Crystal & Space group & System & Method & Result \\
\hline
CsAgHg$_2$Si$_2$Te$_6$ & P$\bar{1}$ & - & r2SCAN+rVV10 & elongation of the equilibrium shape 1.12; flatness of the equilibrium shape 1.84; share of the equilibrium shape on its main form of face 39 %; mean surface energy of the equilibrium shape 0.27 J/m²; formation energy of a 5 nm particle -0.224 eV per atom; sphericity of the equilibrium shape 0.86 \\
Rh$_2$Pd$_2$Be$_3$ & I4mm & - & LDA & formation energy -0.56 eV/atom \\
RhSn$_{10}$Ge$_4$SbO$_{32}$ & Fmmm & - & r²SCAN & density 6.79 g/cm³; energy above competing phases 39 meV/atom; cohesive energy 4.81 eV/atom \\
Pb2HfO6 & Pbcn & - & G0W0 from r2SCAN, before the exciton & calculated band gap by G0W0, before the exciton 2.08 eV \\
Ni₃ZnB & Pm3̄m, No. 221 & - & r²SCAN & formation energy -0.13 eV/atom \\
PtTiS4 & P-3m1 & (01-14) surface & r2SCAN+rVV10 & surface energy 0.70 J/m2 \\
ordered Cd$_{0.5}$Zn$_{0.5}$O & P3m1 & - & r²SCAN & density 6.26 g/cm³; energy above competing phases 92 meV/atom; cohesive energy 3.41 eV/atom \\
Si$_{12}$C$_{11}$ (100) surface & C222 & - & r²SCAN & ionization energy 5.60 eV \\